Calculated properties

Crystal  Case  Theory  Remark  ²⁷Al Fermi contact coupling A_iso [MHz]  ²⁷Al dipolar hyperfine coupling b (A∥ = a_iso + 2b) [MHz]
theta-alumina  N_{O}, charge 0, spin 1/2, on the O site with 3 Al at a mean 1.79 Å, about Cs symmetry, nucleus: Al with 5 O at 1.88 to 2.02 Å and 1 N at 1.91 Å, 1.91 Å from the atom with the most spin  PBEsol on HSE06 geometries  the isotropic part lacks core polarization  -26.7  0.81